Computed values

crystal & symmetry & theory & result \\
\hline
Sb3PoO9 & Cmcm & HSE06 hybrid DFT & calculated band gap 1.71 eV \\
PuOs2 & P63/mmc & r2SCAN meta-GGA & resistivity times mean free path along worst axis 17.2 ×10⁻¹⁶ Ω m²; spin polarisation of current -45 % \\
HfZr3Zn4 & P4/mmm & r2SCAN meta-GGA & absorption of a small sphere in water (400 to 700 nm) 13 μm²/μm³; absorption of a small sphere in water (700 to 1350 nm) 4.4 μm²/μm³ \\
Tl2ZnI4 & P21 & r2SCAN+rVV10 & elastic constant (C44) 7.2 GPa; elastic constant (C55) 9.4 GPa; elastic constant (C66) 4.8 GPa; elastic constant (C15) -5.2 GPa; elastic constant (C25) 0.2 GPa; elastic constant (C35) 6.3 GPa \\